Ti3Mn3GeSi2 in Pnma was studied in DFT (r2SCAN), where its net magnetic moment equals 0.0 μB/atom.